vacant Ga site with added H near the interface between amorphous SiO₂ and the amorphous InGaZnO₄ beneath it, a-InGaZnO₄ side of interface 1, d = 2.6 Å | hybrid DFT (HSE06) (remark: one site in one model; includes a wider rearrangement of the stack; not checked against measurements) | binding energy (positive if bound) relative to interstitial H 6.0 Å into the amorphous InGaZnO4 (Fermi level at mid-gap of amorphous InGaZnO4) 0.69 eV | binding energy (positive if bound) relative to interstitial H 6.0 Å into the amorphous InGaZnO4 (Fermi level at the CBM of amorphous InGaZnO4) 0.87 eV